With PBE+D3(BJ), we obtain for SeS3 (P3121) (remark: doubtful) a volume per atom of 23.6 Å3/atom. With r²SCAN+rVV10, we obtain for monoclinic ordered Sn₀.₅Ge₀.₂₅Si₀.₂₅ (Cm) (remark: doubtful: it includes the strain energy of another functional's geometry) a formation energy of 0.28 eV/atom. With DFT (LDA), we obtain for the (110) surface of 3C-SiC (F-43m) (13.9 Å film, hydrogen-capped) (remark: doubtful: it includes the strain energy of another functional's geometry) a surface energy γ relative to the bulk crystal and gas-phase H₂ of -0.400 J m-2. Calculations on an isolated sheet of rhombohedral lanthanum triiodide (R3̄) (2 layers) with HSE06@PBE yield an ionization energy of 7.30 eV. With DFT-PBEsol, we obtain for trigonal TiW₃Fe₈ (P3m1) an electronic density of states near the Fermi level (within about 0.4 eV) of 1.355 states/eV per atom. With DFT-PBEsol, we obtain for the (100) face of tetragonal MnCoAs (P4/nmm) (9.0 Å film) a largest atomic spin magnetic moment of 3.348 μB. With PBE+D3(BJ), we obtain for a sheet of ScNbPS2 (R3m) (2 layers) (remark: doubtful) a work function φ of 6.31 eV. Calculations on a neutral vacant nitrogen site (Va_N) (next to 4 Al and 2 Sc) in tetragonal ordered Sc₀.₅Al₀.₅N (P4/mmm) (32-atom cell) with DFT-PBEsol yield a computed largest gap near E_F of 0.238 eV and a computed gap between the highest occupied and lowest unoccupied levels of 0.000 eV. Calculations on trigonal ordered Sn₀.₅Ge₀.₅ (P3̄m1) with DFT-r2SCAN yield an electronic density of states near the Fermi level (within about 0.4 eV) of 0.181 states/eV per atom. Calculations on BiSbSeTe2 (C2/m) with DFT-HSE06 (remark: doubtful: the gap is so narrow that the bands may be crossed or inverted) yield a computed direct band gap of 0.067 eV. Calculations on the (110) face of gupeiite (triiron silicide) (5.9 Å film) with DFT-PBE yield an electronic density of states near the Fermi level (within about 0.2 eV) of 0.975 states/eV per atom, a spin polarization P close to the Fermi level of -38.53 % and a largest atomic spin magnetic moment of 2.585 μB. Calculations on the (010) face of triclinic ordered In₀.₇₅Ga₀.₂₅Te (P1̄) (20.9 Å film) with DFT-PBEsol yield a surface formation energy of 0.37 J m-2. With DFT-r2SCAN, we obtain for a neutral Au vacancy in Pt7Au (Fm-3m) (32-atom cell) an electronic density of states near the Fermi level (within about 0.4 eV) of 1.200 states/eV per atom. Calculations on a neutral vacant potassium site (Va_K) in tetragonal K₂PdH₄ (I4/mmm) (35-atom cell, from the pure elements) with DFT-PBE (remark: doubtful: it includes the strain energy of another functional's geometry) yield a formation enthalpy of 1.07 eV. With DFT-HSE06, we obtain for gallium at the silicon position (Ga_Si) in a sheet of Si₂CO₂ (1 in 8) (remark: doubtful: the k-mesh, or the interpolation on it, may be too coarse) a computed largest gap near E_F of 2.718 eV, a total spin moment per cell of 0.000 μB and a largest atomic spin magnetic moment of 0.000 μB. With DFT-PBE, we obtain for the (110) face of γ-TiCu (4.4 Å film) a surface formation energy of 1.76 J m-2. With HSE06@PBE, we obtain for an isolated sheet of monoclinic ordered GaSe₀.₇₅S₀.₂₅ (Cm) (1 layer) (remark: doubtful) a CBM depth below vacuum of 3.36 eV. Calculations on the (001) face of stranskiite (CuZn₂As₂O₈) (6.3 Å film) with PBE+D3(BJ) yield a largest atomic spin magnetic moment of 0.694 μB. With PET-OMat-S (machine-learned potential), we obtain for neutral gallium on the aluminum site (Ga_Al) (site 1 of 4) in monoclinic InGa₃Al₄N₈ (Pm) (32-atom cell, from the pure elements) a formation enthalpy of 1.83 eV. Calculations on the (0001) face of hcp technetium (8.8 Å film) with DFT-PBEsol yield a work function φ of 4.83 eV. Experimentally, Tc (P63/mmc) has a work function of 4.88 eV (polycrystal). Calculations on monoclinic MoSeTe (Cm) with rev-vdW-DF2 yield a direction-averaged hole mass m_h (harmonic mean) of 1.573 m0. Calculations on NaSr2LaTi4O12 (P-42m) with MACE-MPA-0 (machine-learned potential) yield a formation energy of -3.23 eV/atom. With rev-vdW-DF2, we obtain for phosphorus at the sulfur position (P_S) (next to 3 W) in trigonal WVS₂Se₂ (P3m1) (1 in 8) an electronic density of states near the Fermi level (within about 0.4 eV) of 0.435 states/eV per atom, a spin polarization P close to the Fermi level of -13.84 %, a total spin moment per cell of 2.959 μB and a largest atomic spin magnetic moment of 0.705 μB. Calculations on the (100) face of low cristobalite (silicon dioxide) (7.5 Å film) with BKS (force field) yield a surface formation energy of 1.82 J m-2. In experiments on SiO2 (phase not stated), the mean surface energy is 0.307 J/m² (silica).